Simulation summary

According to PBEsol, rutile titania (+1% axial strain in the [001] direction) has a calculated lowest direct band-gap energy E_dir of 1.808 eV. Experimentally, unstrained TiO2 (rutile, P42/mnm) has a smallest direct gap of 3.2 eV.